YAgS2(1 0 0) slab [Pnma, No. 62], S termination above Ag, from the bulk band edges; DFT-HSE06; IP: 7.1 eV
CaMoF6(01-12) slab [R-3, No. 148], F termination above 2 F; r²SCAN+U; local moment on the molybdenum atoms nearest the surface: 1.03 μ_B
AgCuAl2Te4 [I-42m, No. 121], Si substituting for Al (Si_Al); DFT-HSE06; trap level Et − Ev (0/1+): 0.92 eV; trap depth Ec − Et (0/1+): 0.57 eV; trap level Et − Ev (1-/0): 1.20 eV; trap depth Ec − Et (1-/0): 0.29 eV
Ba3OS2(10-11) slab [P-3m1, No. 164], half a plane of Ba termination above S, Ba and O; r²SCAN+rVV10; E_surf: 0.7 J/m²
AgGaP2Se6 [P-31c], interstitial H, in the growth that favours it most; r²SCAN+rVV10 with HSE06 band edges; defect formation energy ΔHD,q (q = +1, EF = EV): 0.67 eV; defect formation energy ΔHD,q (q = -1, EF = EV): 2.38 eV
Ba3Co(CN)3 [P63/m], (0001) surface, ending in Ba3Co(CN)3 over Ba3Co(CN)3, from the bulk band edges; DFT-r2SCAN; IP: 2.2 eV
Mg2P2Se6 [R-3], Mg vacancy, in the growth that favours it most; r²SCAN+rVV10 with HSE06 band edges (remark: further charges may be stable); defect formation energy ΔHD,q (q = +1, EF = EV): 1.35 eV; defect formation energy ΔHD,q (q = 0, EF = EV): 1.63 eV; defect formation energy ΔHD,q (q = -2, EF = EV): 3.35 eV
BaNiF4(1 1 0) slab [Cmc21, No. 36], F termination above Ba; r²SCAN+U; outward displacement of the outermost F atoms relative to the slab centre: -0.20 Å
SrAl2O(BO3)2(01-18) slab [R-3c, No. 167], O termination above Al, from the bulk band edges; DFT-HSE06; EA: 1.9 eV
KTaP2O6(P2O7) [P212121, No. 19], Ba substituting for K (Ba_K); r²SCAN with HSE06 band edges (remark: further charges may be stable); zero-phonon line energy E_ZPL for capture of a hole by the defect with charge 0: 4.09 eV; lattice relaxation energy for hole capture by the 0 charge state: 0.99 eV; ⟨ħω⟩ (h⁺ capture, initial q = 0): 110 meV; classical barrier ΔEb for non-radiative hole capture in the 0 charge state: 2.41 eV; PL band maximum ħω_max for radiative capture of a VBM hole in charge state 0: 3.09 eV; photoluminescence linewidth at 300 K for recombination of a valence-band hole with the defect in charge state 0: 0.79 eV
isoferroplatinum (FePt3), (1 1 1) facet, FePt3 termination above FePt3; DFT-r2SCAN; local moment on the iron atoms nearest the surface: 3.60 μ_B
Mg5AgIn4(1 0 5) slab [P4/mmm, No. 123], Mg5AgIn4 termination above Mg5AgIn4; DFT-r2SCAN; WF: 3.9 eV